## TaNb3AsN3 (Pmm2)
DFT-HSE06 results
V/N: 12 Å³/atom

## Ca2SbI (R-3m)
DFT (LDA) results
direction-averaged hole mass mh (harmonic mean): 0.434 m₀

## Ru2CuAl3 (Cmmm)
DFT-PBEsol results
DOS within ~0.2 eV of EF: 0.317 states/eV per atom

## Y2GaSi2 (Immm)
DFT-r2SCAN results
ΔEf: -0.8 eV per atom

## NiRh4Al5 (P4/m)
MACE-MPA-0 (machine-learned potential) results
frequency of the lowest Γ-point optical mode (negative values denote imaginary frequencies): 119.6 1/cm

## CsRb3Ni2O4 (Amm2)
DFT-HSE06 results
largest normal-mode wavenumber at the simulation cell's Brillouin-zone center: 844.9 1/cm
highest spin magnetic moment among all atomic sites: 1.463 μ_B
mixing energy relative to Cs2NiO2 and Rb2NiO2 in the I4/mmm structure: 6.911 meV/atom

## A15 Zr3Au (Pm-3n)
SCAN results
DOS within ~0.2 eV of EF: 0.912 states/eV per atom

## AgAlS2 (R-3m)
DFT-HSE06 results
density: 4.189 g/cm^3
mean nearest-neighbour (NN) spacing: 2.374 Å
a: 3.538 Å
lattice constant c: 21.83 Å
average distance from the S site to its 4 nearest neighbors: 2.397 Å
expt.: AgAlS2 (chalcopyrite, I-42d): density = 3.94 g/cm³

## CoMo3 (Immm)
DFT-PBEsol results
remark: without LO-TO splitting
ω_max(Γ): 269 1/cm

## CsGeTeS2 (P1)
r2SCAN-L results
remark: doubtful
direction-averaged hole mass mh (harmonic mean): 0.699 m₀

## BaSrCu2As2 (P-3m1)
DFT-r2SCAN results
DOS within ~0.2 eV of EF: 0.096 states/eV per atom

## 9R Cu
DFT-HSE06 results
calculated VBM–CBM gap: 0.0 eV
expt.: Cu (phase not stated): band gap = 0 eV (a metal, no gap)

## Zr2TaIr (P42/mmc)
DFT-PBEsol results
elastic stiffness constant C33: 350.5 GPa
elastic stiffness constant C44: 22.70 GPa
Hill-averaged Poisson ratio: 0.386
isotropic aggregate VP: 4.412 km s⁻¹
isotropic aggregate VS: 1.903 km s⁻¹
Debye temperature ΘD from the average sound velocity: 243.4 K

## Ca2Y4SO7 (R3m)
SevenNet-0 (machine-learned potential) results
arithmetic mean of the Voigt and Reuss shear moduli: 33.54 GPa
Young's modulus E in the Hill approximation: 90.48 GPa
elastic stiffness constant C11: 153.2 GPa
elastic stiffness constant C12: 81.71 GPa
elastic stiffness constant C13: 63.34 GPa
elastic stiffness constant C33: 174.4 GPa

## Tl2Au2Se3S (Amm2), +2.4% uniaxial strain parallel to [010]
DFT-r2SCAN results
a: 3.615 Å
unit-cell parameter b: 11.17 Å
lattice constant c: 10.88 Å
density: 8.103 g/cm^3
mean nearest-neighbour (NN) spacing: 2.692 Å
shortest bond length from S to its first coordination sphere: 2.392 Å

## NaIrS2 (R3m)
PET-OMat-S (machine-learned potential) results
remark: without LO-TO splitting
ω_max(Γ): 390 1/cm

## Sr4PbTe3Se2 (Cm)
optB88-vdW results
remark: doubtful: it includes the strain energy of another functional's geometry
mixing energy relative to Sr4PbSe5 and Sr4PbTe5 in the I4/m structure: 17.74 meV/atom

## CoPt7 (I4/mmm)
optB86b-vdW results
magnetic moment: 0.4 μ_B/atom

## Ta3VC2Si2 (Pm)
DFT-PBEsol results
arithmetic mean of the Voigt and Reuss shear moduli: 91.45 GPa
Young's modulus E in the Hill approximation: 239.4 GPa
Hill-averaged Poisson ratio: 0.309
isotropic aggregate VP: 5.548 km s⁻¹
isotropic aggregate VS: 2.918 km s⁻¹
Debye temperature ΘD from the average sound velocity: 412.9 K

## ZnZrO3 (R-3)
DFT-HSE06 results
calculated Eg (direct): 5.698 eV

## L12 CoPt3
DFT-r2SCAN results
highest spin magnetic moment among all atomic sites: 2.259 μ_B
expt.: ordered moment = 1.64 μB (Cu3Au type, for Co, atomically ordered)

## Co2Zn2Ge (P-3m1)
r2SCAN-L results
ΔEf: 0.0 eV per atom

## LaSc2F3At6 (Cm)
BEEF-vdW results
calculated VBM–CBM gap: 1.4 eV

## NbIr2Pt (P4/mmm)
RPA@r2SCAN results
mixing energy relative to NbIr3 and NbPt3 in the Pm-3m structure: 0.983 meV/atom

## ordered Ba0.5Ca0.5F2 (Cmcm)
PET-MAD-S 1.6 (machine-learned potential) results
remark: without LO-TO splitting
ω_max(Γ): 521 1/cm

## LaBiO2S (I4mm)
SCAN+rVV10 results
calculated Eg (direct): 2.288 eV

## ScYN2 (Pmmn)
r2SCAN+rVV10 results
calculated VBM–CBM gap: 0.4 eV

## MgZnSi2Sb3P (P1)
DFT-HSE06 results
calculated VBM–CBM gap: 1.3 eV

## ZnPt2In (Pmm2)
BEEF-vdW results
ΔEf: -0.4 eV per atom

## LiAgF2 (P63/mmc)
GW (G0W0 from HSE06) results
calculated Eg (direct): 5.347 eV

## BaTeSe2 (P4mm), -1% biaxial strain in the (001) plane
DFT-PBEsol results
energy difference ΔE with respect to the unstrained lattice: 2.823 meV/atom
mean in-plane stress σ∥ (positive = tensile): -1.518 GPa

## MgRhZn (P-62m)
BLYP results
ΔEf: -0.5 eV per atom